Calculated properties

compound & space group & functional & energy of mixing ΔE_mix (reference states: Ce2Pt2In and Ce2Cu2In, both in space group P4/mbm) [meV atom⁻¹] \\
\hline
Ce4Cu3PtIn2 & Amm2, #38 & r2SCAN meta-GGA & -14.13 \\